Simulation summary

MoN(CO)(a) → MoN(a) + CO(a) on the molybdenum (110) surface / rev-vdW-DF2 (remark: the saddle is mainly another motion than the bond's breaking) / Mo-C distance in the transition state (breaking bond): 3.14 Å / magnitude of the transition state's imaginary frequency (rigid slab): 36 cm-1 / net Bader charge on the adsorbate in the transition state: -1.88 e / zero-point correction to the forward barrier: -0.03 eV